[PBEsol] Zn2STe (P-4m2): G_VRH = 27.74 GPa, E_Hill = 72.50 GPa, elastic stiffness c11 = 109.1 GPa, elastic stiffness c12 = 29.53 GPa, elastic stiffness c13 = 50.20 GPa